At the r²SCAN+U level, Na$_4$ZnFeO$_6$ [C2, #5] shows a distance to the next valence band of its spin of 0.10 eV. According to DFT-r2SCAN, ScGa [P4/mmm, #123] has an energy of formation of -0.6 eV/atom. According to r²SCAN+U, BaTi$_{10}$O$_{20}$ [P$\bar{1}$, #2] has a mean Bader basin volume (Ba) of 26.7 Å³, a mean Bader basin volume (Ti) of 7.0 Å³ and a mean Bader basin volume (O) of 13.7 Å³. At the r²SCAN+rVV10 level, C10H9CdNO8 [P-1] shows a bulk over shear modulus of 2.17, a longitudinal sound speed of 3.62 km/s, a transverse sound speed of 1.93 km/s, a mean sound speed of 2.16 km/s, a Debye temperature of 302 K and a minimum lattice thermal conductivity of 0.92 W/(m K). According to r²SCAN+rVV10 shifted to the HSE06 gap, C$_{18}$H$_{16}$BNO$_4$ [Cc, #9] has a refractive index at long wavelengths of 1.76, an electronic permittivity of 3.11, a refractive index at 589 nm of 1.81, a birefringence at long wavelengths of 0.215, a birefringence at 589 nm of 0.241 and a Abbe number of 20. At the DFT-r2SCAN level, PdCu5Zn2 [Pbam] shows an electrons per atom (filled shells, Pd 4d) of 9.5, a band centre from the Fermi level (filled shells, Pd 4d) of -3.41 eV, an electrons per atom (filled shells, Cu 3d) of 9.8, a band centre from the Fermi level (filled shells, Cu 3d) of -3.12 eV, an electrons per atom (filled shells, Zn 3d) of 10 and a band centre from the Fermi level (filled shells, Zn 3d) of -7.63 eV. According to DFT-r2SCAN, IrZn4 [I4/m] has a colour CIELAB (L*) of 78, a colour CIELAB (a*) of 0.00, a colour CIELAB (b*) of 1 and a colour CIELAB (C*) of 1. According to DFT-r2SCAN, SnAs$_2$O$_4$ [P2$_1$/c, #14] has a bulk modulus of 17 GPa. According to r²SCAN shifted to the HSE06 gap, Li$_2$CuScO$_4$ [I$\bar{4}$m2, #119] has a refractive index at long wavelengths of 3.14, an electronic permittivity of 9.86, a refractive index at 589 nm of 5.65, a birefringence at long wavelengths of 1.211, a birefringence at 589 nm of 4.214 and an onset of direct absorption at 1 per μm of 1.85 eV. According to GW (G0W0 from r²SCAN), chalcopyrite Ga$_2$AsP has a calculated least direct gap of 2.13 eV, a quasiparticle weight at valence top of 0.78, a quasiparticle weight at conduction bottom of 0.79, a calculated band gap with spin-orbit coupling of 2.07 eV and a calculated least direct gap with spin-orbit coupling of 2.07 eV. Measurements on GaP0.5As0.5 (alloy, F-43m) find a smallest direct gap of 2.04 eV (polycrystal, 1e+17 carriers per cm³, 300 K, electroreflectance) and a band gap of 2.05 eV. According to DFT-r2SCAN, Sc$_2$Ag$_4$In$_3$ [P$\bar{3}$m1, #164] has a states at the Fermi level per eV per atom of its element (Sc 3d) of 0.98, a states at the Fermi level per eV per atom of its element (Ag 4d) of 0.047, a states at the Fermi level per eV per atom of its element (In 5s) of 0.055 and a states at the Fermi level per eV per atom of its element (In 5p) of 0.28. At the DFT-r2SCAN level, Ba$_2$SrBi$_6$Ta$_6$O$_{27}$ [Immm, #71] shows an electron density of states mass of 1.2 m_e, an effective density of conduction states at 300 K of 3.2e+19 per cm³, a distance to the next conduction band of 0.02 eV, a hole mass of 3.4 m_e, a hole density of states mass of 4.2 m_e and an effective density of valence states at 300 K of 2.2e+20 per cm³. According to DFT-r2SCAN, NaBCl4 [I-42m] has an electrons per atom (filled shells, B 2p) of 2.1, an electrons per atom (filled shells, Cl 3p) of 5.3 and a band centre from the valence band top (filled shells, Cl 3p) of -1.98 eV. At the DFT-r2SCAN level, Zr$_3$VZn$_8$ [R3m, #160] shows a nearest neighbours (Zn–Zn) of 2.55 Å, a nearest neighbours (Zr–Zn) of 2.95 Å and a nearest neighbours (V–Zn) of 2.98 Å. At the DFT-r2SCAN level, Hf2Pt2Au [P4/mbm] shows a unscreened plasma energy of free electrons of 4.46 eV, a least unscreened plasma energy over polarisations of 3.72 eV, a lowest plasmon of 13.59 eV, a sunlight absorbed by an opaque piece of 43 %, a daylight through a 10 nm film of 34 % and a width of hyperbolic range of 0.00 eV. According to r²SCAN shifted to the HSE06 gap, Na$_2$LiBN$_2$ [C2/m, #12] has a refractive index at long wavelengths of 1.80, an electronic permittivity of 3.25, a refractive index at 589 nm of 1.85, a birefringence at long wavelengths of 0.213, a birefringence at 589 nm of 0.231 and a Abbe number of 27. According to r²SCAN+rVV10, C22H16Cd2N6O8 [P-1] has an electron density of states mass of 7.4 m_e, an effective density of conduction states at 300 K of 5e+20 per cm³, a distance to the next conduction band of 0.10 eV, a hole mass of 7.7 m_e, a hole density of states mass of 7.6 m_e and an effective density of valence states at 300 K of 5.2e+20 per cm³. According to DFT-r2SCAN, SrNiAlSi$_2$ [I$\bar{4}$m2, #119] has a bulk modulus of 93 GPa. At the DFT-r2SCAN level, Cs$_3$NpF$_7$ [Cm, #8] shows an energy above hull of 0.0 meV/atom, a cohesive energy of 4.64 eV/atom, a density of 4.75 g/cm³ and a formation energy with spin-orbit coupling of -3.500 eV/atom. At the r²SCAN+rVV10 shifted to the HSE06 gap level, Ag$_4$ICl$_3$ [I$\bar{4}$2m, #121] shows a calculated onset above band gap of 0.02 eV, an onset of direct absorption at 10 per μm of 4.57 eV, a direct absorption at 589 nm of 0.00 per μm and an efficiency of an ideal solar cell 0.5 μm thick by direct absorption of 10.7 %. At the DFT-r2SCAN level, LaCu$_2$AlGe [P4/nmm, #129] shows an electrons per atom (filled shells, La 5d) of 2.3, a band centre from the Fermi level (filled shells, La 5d) of -2.35 eV, an electrons per atom (filled shells, La 4f) of 0.2, a band centre from the Fermi level (filled shells, La 4f) of -1.83 eV, an electrons per atom (filled shells, Cu 3d) of 9.7 and a band centre from the Fermi level (filled shells, Cu 3d) of -3.34 eV. At the DFT-r2SCAN level, Ti2Fe2Co2InAl [P-4m2] shows a field gradient Vzz (Fe) of -3.53 ×10²¹ V/m², a field gradient's asymmetry (Fe) of 0.36, a field gradient Vzz (Co) of 0.92 ×10²¹ V/m², a field gradient's asymmetry (Co) of 0.49, a quadrupole coupling size (Co) of 9.30 MHz and a highest NQR line (Co) of 1.94 MHz. At the DFT-r2SCAN level, TaCo4Al5 [P4/mmm] shows a mean Bader charge (Ta) of -0.25 e, a mean Bader charge (Co) of -2.12 e and a mean Bader charge (Al) of 1.74 e. According to r²SCAN+U shifted to the HSE06 gap, V$_4$OF$_{11}$ [P1, #1] has an onset of direct absorption at 1 per μm of 2.86 eV, a calculated onset above band gap of 0.09 eV, an onset of direct absorption at 10 per μm of 3.17 eV, a direct absorption at 589 nm of 0.00 per μm and an efficiency of an ideal solar cell 0.5 μm thick by direct absorption of 6.2 %.